First-principles data

[DFT-PBEsol] AlGeO₃ (No. 162): net spin moment = 0.00 μB/atom
[DFT-HSE06] Li₃Ca₂SbO₆ (No. 12): net spin moment = 0.00 μB/atom